Calculated properties

Cu replacing Ga (CuGa) in Ga2S2Te [I41md, No. 109] (1 of 16 replaced) was studied in hybrid DFT (HSE06), where its unit-cell edge length a equals 7.177 angstrom, its c-axis length equals 10.30 angstrom, its ⟨dNN⟩ (dopant site, 4-fold coordination) equals 2.354 angstrom and its volumetric strain based on volume per atom equals 0.608 %.
A neutral Pd vacancy defect (VPd) (site 3 of 5) in La3ScPd12 [P4/mmm, No. 123] (32-atom host supercell) was studied in DFT (r2SCAN), where its average outward displacement of the defect's nearest neighbors equals 0.001 angstrom and its largest displacement of a host atom equals 0.044 angstrom.
Se substituting for Cl in UNCl [P4/nmm] (6.25% Se) was studied in DFT-PBEsol, where its unit-cell edge length a equals 3.814 angstrom, its c-axis length equals 6.951 angstrom, its ⟨dNN⟩ (dopant site, 13-fold coordination) equals 3.180 angstrom and its volumetric strain based on volume per atom equals -0.329 %.
A neutral Sb-on-Al antisite (next to 3 As and 1 Sb) in Ga6Al2As3Sb5 [Pm] (32-atom cell, from the pure elements) was studied in DFT (LDA) (remark: doubtful: it includes the strain energy of another functional's geometry), where its defect formation enthalpy ΔHf equals 2.0 eV.